Calculated properties

Ba2PdAu3Ga4 intermetallic in P-4m2, neutral vacancy on the gallium sublattice (site 2 of 3), periodic cell with 30 atoms; SOGGA11; density of states within about 0.4 eV of the Fermi level: 0.563 states/eV per atom
Pb4ZnSnHg2Te8 in C2/m; DFT-PBEsol; volume: 30 Å³/atom
barium strontium oxide (BaSr4O5) in C2/m, (010) facet, 5.5 Å thin film; DFT-PBEsol; surface energy: 1.3 J/m2
TaRuCo2 intermetallic in I4/mmm, (100) facet, 7.4 Å thin film; HISS; calculated band gap: 0.0 eV